Calculated properties

With optPBE-vdW, we obtain for Nb₂CoNi₃ (P6₃/mmc, #194) a density of states within about 0.4 eV of the Fermi level of 1.452 states/eV per atom, a spin polarisation near the Fermi level of -0.85 % and a largest spin moment on one atom of 0.709 μB. With vdW-DF2, we obtain for Y₈GeP₃Te₄ (R3̄m, #166) a density of states within about 0.4 eV of the Fermi level of 0.346 states/eV per atom.